Computed values

[r2SCAN ΔSCF] zircon-type O4SiZr, Al(Si)-H(i) complex, charge 0, atom: O with 1 Al at 1.71 Å and 2 Zr at 2.04 to 2.21 Å, 1.7 Å from the defect (remark: such values missed their lab check): O 1s core-level shift relative to the perfect crystal = -0.79 eV, initial-state O 1s binding-energy shift with respect to the pristine crystal = -0.65 eV, core-hole screening component of the oxygen 1s XPS chemical shift vs. the defect-free crystal = -0.14 eV
[HSE06 ΔSCF on r2SCAN geometries] zincblende GaP, Cd(Ga)-O(P) complex, charge -2, atom: O with 2 Ga at 1.87 Å and 1 Cd at 2.32 Å, part of the defect (remark: such values missed their lab check; one k-point can split like atoms by about 0.3 eV): O 1s XPS chemical shift vs. O on the P site (q = +1) = -2.17 eV
[HSE06 ΔSCF on r2SCAN geometries] monoclinic ZrO2 (P21/c), Ge on Zr's site next to Nb on Zr's site, charge +1, atom: O with 1 Ge at 1.93 Å, 1 Nb at 2.13 Å and 1 Zr at 2.20 Å, 1.9 Å from the defect (remark: such values missed their lab check): O 1s binding energy shift with respect to the corresponding site in the pristine bulk = 0.51 eV, ΔEB(O 1s) relative to the perfect-crystal O site average = 0.26 eV
[r2SCAN ΔSCF on r2SCAN+rVV10 geometries] bare Pd(111), O atom (bonded to H and C) of intact adsorbed HCOOH, coverage 0.95 per nm² (remark: not checked against measurements): O 1s CLS with the bare substrate's work function added, vs. gaseous HCOOH (O site bonded to H and C) = -2.36 eV, initial-state part of the O 1s shift (relative to O bonded to H and C in gaseous HCOOH, after adding the adsorbate-free surface's work function) = 0.87 eV, final-state (screening) part of the O 1s shift (relative to O bonded to H and C in gaseous HCOOH, after adding the adsorbate-free surface's work function) = -3.23 eV
[PBEsol ΔSCF on r2SCAN+rVV10 geometries] hydroxylated monoclinic HfO2(-111), with 2.3 terminal OH and 2.3 bridging OH per nm², O atom (in C5CrO5; bonded to C, and to Hf of the surface; one of 2 alike) of the adsorbed product of the step Cr(CO)6 → Cr(CO)5* + CO, coverage 0.76 per nm² (remark: not checked against measurements; the product may have lower forms; less sure, as electrons probably drifted into a level that the hole pulls down): O 1s XPS chemical shift referenced to the O atom bonded to C in the free Cr(CO)6 molecule = -1.40 eV
[HSE06 ΔSCF on r2SCAN geometries] a-In–Ga–Zn–O with cation ratio In:Ga:Zn = 2:1:2, O atom (neighbours Ga at 1.87 Å (which has 4 O), Zn at 2.01 Å (5 O), In at 2.16 Å (5 O); 2.61 Å from the defect) at interstitial H (charge -1; as H on metal; nearest metals Zn at 1.6 Å, Ga at 1.8 Å, In at 2.8 Å, In at 3.1 Å and In at 3.3 Å) (remark: not checked against measurements; a learned potential made the glass; usually not the lowest form at this charge; without the cell's charged background, about 0.2 eV higher per unit of positive charge): O 1s BE shift vs. mean O BE of the defect-free film = -0.87 eV
[LAK ΔSCF on r2SCAN geometries] amorphous Ga-Zn-O with Ga:Zn = 1:1, O atom (of a hydroxyl; neighbours Ga at 1.87 Å (which has 4 O), Zn at 2.10 Å (4 O); H at 0.961 Å; 0.96 Å from the defect) at interstitial H (charge -1; as a hydroxyl; nearest metals Ga at 2.4 Å, Ga at 2.6 Å, Zn at 2.7 Å, Ga at 2.8 Å and Ga at 2.8 Å) (remark: a learned potential made the glass; metals trap two of the electrons; without the cell's charged background, about 0.2 eV higher per unit of positive charge): O 1s BE shift vs. mean O BE of the defect-free film = 1.52 eV
[LAK ΔSCF on r2SCAN geometries] a-In–Ga–Zn–O with cation ratio In:Ga:Zn = 3:2:1, O atom (of a hydroxyl; neighbours In at 2.26 Å (which has 6 O), In at 2.28 Å (7 O), In at 2.39 Å (6 O), In at 2.54 Å (6 O); H at 0.981 Å; 0.98 Å from the defect) at interstitial H (charge +1; as a hydroxyl; nearest metals In at 2.6 Å, In at 2.7 Å, In at 2.7 Å, Ga at 2.8 Å and In at 3.0 Å) (remark: a learned potential made the glass; without the cell's charged background, about 0.2 eV higher per unit of positive charge): O 1s BE shift vs. mean O BE of the defect-free film = 1.34 eV
[PBEsol ΔSCF on HSE06 geometries] amorphous Al2O3 on amorphous InGaZnO4, O atom (bonded to 3 Ga at 1.88 to 1.98 Å; 2.3 Å from the defect's centre; 4.1 Å into the amorphous InGaZnO4 from the interface) at N on O's site with added H (charge +5; spin moment 1 μB; 3.7 Å into the amorphous InGaZnO4 from the interface) in a stack (remark: atoms' shifts narrowly missed their lab check; one small model of the interface; the mean of any spin-split line; includes a wider rearrangement of the stack; an unsure alignment; atoms move off their sites): O 1s chemical shift from the average binding energy in the bulk-like region of the amorphous InGaZnO4 in the absence of the defect = 1.62 eV
[LAK ΔSCF on r2SCAN geometries] a-In–Ga–Zn–O with cation ratio In:Ga:Zn = 3:1:1, O atom (of a hydroxyl; neighbours Zn at 1.94 Å (which has 4 O), In at 2.29 Å (5 O), In at 2.33 Å (6 O); H at 0.969 Å; 0.97 Å from the defect) at interstitial H (charge +1; as a hydroxyl; nearest metals Zn at 2.3 Å, Zn at 2.5 Å, In at 2.6 Å, In at 2.8 Å and In at 2.8 Å) (remark: a learned potential made the glass; includes a lasting rearrangement of the glass; without the cell's charged background, about 0.2 eV higher per unit of positive charge): O 1s BE shift vs. mean O BE of the defect-free film = 1.45 eV
[PBEsol ΔSCF on r2SCAN geometries] zinc-blende AlAs (F-43m), O on As's site next to Si on Al's site, charge 0, atom: O with 3 Al at 1.89 Å, part of the defect (remark: such values missed their lab check; one k-point can split like atoms by about 0.3 eV): O 1s XPS chemical shift vs. O on the As site (q = +1) = -0.61 eV
[r2SCAN ΔSCF] rhombohedral perovskite AlLaO3, Ti(Al) center, charge +1, atom: O with 1 Al at 1.91 Å, 1 Ti at 1.94 Å and 4 La at 2.53 to 2.94 Å, 1.9 Å from the defect (remark: such values missed their lab check): O 1s core-level shift relative to the perfect crystal = 0.31 eV, initial-state O 1s binding-energy shift with respect to the pristine crystal = 0.63 eV, core-hole screening component of the oxygen 1s XPS chemical shift vs. the defect-free crystal = -0.32 eV
[PBEsol ΔSCF on r2SCAN+rVV10 geometries] bare amorphous Al2O3, O atom (bonded to C, and to Al of the surface) of intact adsorbed acetylacetone (enol), coverage 0.90 per nm² (remark: not checked against measurements; one small patch, and a learned potential made the glass; at best metastable, as a reacted form is lower): O 1s core-electron binding energy (CEBE) shift referenced to O attached to C in an isolated Hacac molecule = 0.12 eV
[PBEsol ΔSCF on r2SCAN geometries] quartz-type GeO2, V(Ge)-H(i) complex, charge -3, atom: O with 1 Ge at 1.69 Å, 1.5 Å from the defect (remark: such values missed their lab check; an unsure alignment): O 1s core-level shift relative to the perfect crystal = -3.75 eV
[LAK ΔSCF on r2SCAN geometries] amorphous Ga-Zn-O with Ga:Zn = 1:5, O atom (of a hydroxyl; neighbours Zn at 2.00 Å (which has 4 O), Zn at 2.00 Å (4 O), Zn at 2.20 Å (3 O); H at 0.994 Å; 0.99 Å from the defect) at interstitial H (charge -1; as a hydroxyl; nearest metals Zn at 2.3 Å, Zn at 2.3 Å, Zn at 2.4 Å, Zn at 2.6 Å and Zn at 2.9 Å) (remark: a learned potential made the glass; it may ionize in a larger cell; metals trap two of the electrons, and in HSE06 such forms are almost never as stable as charge +1; includes a lasting rearrangement of the glass; without the cell's charged background, about 0.2 eV higher per unit of positive charge): O 1s BE shift vs. mean O BE of the defect-free film = 1.16 eV
[HSE06 ΔSCF] SiO2 on 4H-SiC(1-100), O atom (bonded to 2 Si at 1.65 Å with an angle of 116°; bonded to the added Si; 1.6 Å into the amorphous SiO2 from the interface) at Si on C's site (charge 0; 0.2 Å into the amorphous SiO2 from the interface) in a stack (remark: atoms' shifts narrowly missed their lab check; one small model of the interface): O 1s core-level shift (CLS) referenced to the same atom in the defect-free cell = -0.31 eV
[r2SCAN ΔSCF on HSE06 geometries] amorphous Al2O3/amorphous InGaZn4O7 heterostructure, O atom (bonded to 1 O at 1.46 Å, 1 Zn at 2.02 Å and 1 In at 2.17 Å; bonded to the added O; 0.6 Å into the amorphous InGaZn4O7 from the interface) at interstitial O (charge 0; 0.3 Å into the amorphous Al2O3 from the interface) in a stack (remark: atoms' shifts narrowly missed their lab check; one small model of the interface; a final state kept from drawing electrons into an empty level): O 1s chemical shift from the average binding energy in the bulk-like region of the amorphous InGaZn4O7 in the absence of the defect = 2.30 eV
[LAK ΔSCF on r2SCAN geometries] amorphous In-Ga-Zn oxide (In:Ga:Zn = 1:4:1), O atom (neighbours Ga at 1.91 Å (which has 4 O), Ga at 1.92 Å (5 O), Ga at 2.02 Å (5 O), Zn at 2.04 Å (3 O); 2.34 Å from the defect) at an O vacancy holding two H (charge 0; as two H on metals; the missing O was bonded to 1 In, 1 Ga and 2 Zn; nearest metals Zn at 1.9 Å, Zn at 2.0 Å, In at 2.2 Å, Ga at 2.3 Å and Ga at 3.6 Å) (remark: not checked against measurements; a learned potential made the glass; includes a lasting rearrangement of the glass): O 1s BE shift vs. mean O BE of the defect-free film = 0.88 eV
[LAK ΔSCF on r2SCAN geometries] a-In–Ga–Zn–O with cation ratio In:Ga:Zn = 1:2:1, O atom (of a hydroxyl; neighbours Ga at 1.84 Å (which has 4 O), In at 2.11 Å (6 O); H at 1.002 Å; 1.0 Å from the defect) at an O vacancy holding two H (charge +2; as one H on metal and a hydroxyl; the missing O was bonded to 1 In, 1 Ga and 1 Zn; nearest metals Zn at 1.9 Å, Ga at 2.1 Å, In at 2.9 Å, Ga at 3.3 Å and Ga at 3.3 Å) (remark: a learned potential made the glass; without the cell's charged background, about 0.2 eV higher per unit of positive charge): O 1s BE shift vs. mean O BE of the defect-free film = 1.48 eV
[r2SCAN ΔSCF on HSE06 geometries] amorphous HfO2 on amorphous In2O3, O atom (bonded to 1 H at 0.97 Å and 2 In at 2.09 to 2.18 Å; bonded to the added H; 2.7 Å into the amorphous In2O3 from the interface) at interstitial H (charge +1; 2.1 Å into the amorphous In2O3 from the interface) in a stack (remark: atoms' shifts narrowly missed their lab check; one small model of the interface): O 1s core-level shift (CLS) referenced to the same atom in the defect-free cell = 1.83 eV
[r2SCAN ΔSCF on r2SCAN+rVV10 geometries] bare Ir(111), O atom (in C2CoNO3; bonded to N) of reacted Co(CO)3(NO) (split into C2CoNO3 (on Ir) and CO (on Ir)), coverage 0.98 per nm² (remark: not checked against measurements; other products may be lower): O 1s binding energy shift relative to O bonded to N in gas-phase Co(CO)3(NO) (work function of the adsorbate-free surface added) = -3.39 eV, O 1s BE shift, initial-state part (adsorbate-free surface WF added, reference: O bonded to N in gas-phase Co(CO)3(NO)) = -0.47 eV, electronic relaxation part of the work-function-corrected oxygen 1s XPS shift vs. O attached to N in Co(CO)3(NO) vapour (Φ of the adsorbate-free surface added) = -2.92 eV
[HSE06 ΔSCF on r2SCAN geometries] amorphous Ga-Zn-O with Ga:Zn = 2:1, O atom (neighbours Ga at 1.81 Å (which has 4 O), Ga at 1.85 Å (4 O), Ga at 2.17 Å (4 O); 2.59 Å from the defect) at an O vacancy with one H 2.6 Å away (charge -1; as H on metal; the missing O was bonded to 3 Ga; the metals nearest to the vacant site are Ga at 1.4 Å, Ga at 1.6 Å, Ga at 2.2 Å, Ga at 3.4 Å and Zn at 3.4 Å) (remark: not checked against measurements; a learned potential made the glass; metals trap two of the electrons; without the cell's charged background, about 0.2 eV higher per unit of positive charge): O 1s BE shift vs. mean O BE of the defect-free film = -0.18 eV
[r2SCAN ΔSCF] amorphous In-Ga-O with In:Ga = 2:1, O atom (neighbours Ga at 2.00 Å (which has 6 O), In at 2.09 Å (6 O), In at 2.14 Å (6 O), In at 2.24 Å (6 O)), defect-free, quenched sample 3 (remark: not checked against measurements; a learned potential made the glass): O 1s BE shift vs. mean O BE of the defect-free film = -0.36 eV
[r2SCAN ΔSCF on HSE06 geometries] monoclinic HfO2(001) on amorphous SiO2, O atom (bonded to 1 O at 1.44 Å, 1 Hf at 2.06 Å and 1 Y at 2.44 Å; bonded to the added Y; 0.6 Å into the monoclinic HfO2 from the interface) at Y on Hf's site (charge +1; 1.0 Å into the monoclinic HfO2 from the interface) in a stack (remark: atoms' shifts narrowly missed their lab check; one small model of the interface; a final state kept from drawing electrons into an empty level): O 1s core-level shift (CLS) referenced to the same atom in the defect-free cell = 3.06 eV